Computed values

r2SCAN gives an O atom (bonded to 2 In and 1 Ga; 2.40 Å from the defect) at interstitial H (charge -1; as H on metal; nearest metals Ga at 1.5 Å, In at 3.0 Å, Ga at 3.2 Å, Ga at 3.4 Å and Ga at 3.5 Å) in a-InGaZnO4 at a low density of 4.75 g/cm³ (remark: not checked against measurements; a learned potential made the glass; usually not the lowest form at this charge; without the cell's charged background, about 0.2 eV higher per unit of positive charge; with the core hole its sign may differ) an initial-state ΔBE(O 1s) vs. the O mean in the defect-free film of -0.73 eV and an initial-state O 1s core-level shift (CLS) from the same atom's binding energy in the pristine structure of -0.08 eV.